Computed values

Formula & Symmetry & System & Functional & Remark & Isotropic ⁷⁵As hyperfine coupling a [MHz] & Axial ⁷⁵As hyperfine coupling b (A∥ = a + 2b) [MHz] \\
\hline
zinc-blende GaAs & F-43m & Au on Ga's site, charge 0, spin 1, about C3v symmetry, nucleus: As with 4 Ga at 2.45 to 2.47 Å, 6.19 Å from the atom with the most spin, mean of 6 alike & HSE06 hybrid DFT & the ground state is unsure; sensitive to the k-mesh; the isotropic part lacks core polarization; in a test radical the isotropic part was over 25% off the all-electron value & 11.5 & 8.42 \\